First-principles data

chalcopyrite SnMgAs₂; DD-r2SCANH with spin-orbit coupling; calculated E_gap: 1.34 eV
Bi₂NiHf₆(112̄1) in No. 189, NM calculation; r2SCAN; surface energy per unit area: 1.58 J m-2